When the (11-20) facet of CsIrS2 in P63/mmc, no. 194 (7.5-Å-thick slab) is calculated with HSE06 (remark: doubtful: it includes the strain energy of another functional's geometry), the surface energy is 0.6 J/m2. Measurements on CoPt3 (L1_2 ordered, Pm-3m) find an ordered moment of 1.64 μB (for Co, bulk, chemically ordered, polarized neutron scattering). When CoPt3 in I4/mmm, no. 139 is calculated with r²SCAN+rVV10, the density of states within about 0.2 eV of the Fermi level is 1.017 states/eV per atom, the mean Fermi velocity is 3.201 10⁵ m/s, the spin polarisation near the Fermi level is -29.71 % and the largest spin moment on one atom is 2.209 μB.